We ran r²SCAN on Pt substituting for Zn in GaInZnO4 [R3m] (remark: the spin is unsure) and found that its local moment on the Pt atom (charge +1, in its PAW sphere) is 0.55 μB.
We ran r²SCAN on a Pt interstitial defect in cubic Y2O3 [Ia-3] (remark: the spin is unsure; a lower state may be missing) and found that its local moment on the Pt atom (charge +3, in its PAW sphere) is 0.50 μB and its local moment on the Pt atom (charge -3, in its PAW sphere) is 0.09 μB.